Computed values

YMg5Pt2 in Immm by r2SCAN meta-GGA → formation energy -0.64 eV/atom
LiBa$_2$TcH$_6$ (lithium barium technetium hydride) in P$\bar{3}$m1 by r2SCAN meta-GGA → formation energy -0.55 eV/atom
Sr-Ni-Rh compound Sr$_8$NiRh$_2$ in P$\bar{1}$ by r2SCAN meta-GGA → formation energy -0.06 eV/atom
Ca-Ag-In compound CaAg$_4$In$_2$ in R$\bar{3}$m by r2SCAN meta-GGA → formation energy -0.16 eV/atom